Crystal & Symmetry & Theory & Bulk modulus B_0 [GPa] \\
\hline
Al2Hf6N & Fm-3m & r2SCAN meta-GGA & 138 \\
Ba3IrO6Sc & R-3c & r2SCAN meta-GGA & 116 \\